Formula & Space group & System & Method & Result \\
\hline
SrBi2O4 & C2/m, #12 & biaxially strained by -1.5% in the (100) plane & HSE06+D3(BJ) & calculated band gap 3.73 eV \\
Cs2BaCl2Br2 & I4/mmm & - & GGA-PBEsol & electron effective mass 0.41 m_e \\
NaSr2SbO & P4/mmm, #123 & - & MACE-MPA-0 (machine-learned potential) & lowest optical phonon at the zone centre (negative if imaginary) 59.85 cm⁻¹ \\
LiCa2PSe & P4/mmm, #123 & - & HSE06 hybrid DFT & calculated band gap 2.04 eV \\